Simulation summary

When the reaction Ru(cyclo[CCHCHCHCH])(Cp)* → Ru(Cp)* + cyclo[CCHCHCHCH]* on Ru(0001) is calculated with r²SCAN+rVV10//rev-vdW-DF2 (remark: this method puts whole depositions too far uphill), the ΔEr (each adsorbed species calculated separately) is 0.43 eV. When the reaction (CH3)3CN* → CH3C(CH2)(CH3)N* + H* on Mo(321) is calculated with optB88-vdW//rev-vdW-DF2 (remark: not checked against measurements), the ΔEr (each adsorbed species calculated separately) is -0.62 eV.